Formula; Symmetry; Case; Theory; Theoretical bandgap energy [eV]
GeSi6C; R3m; at 15 GPa; GFN1-xTB (tight binding); 0.00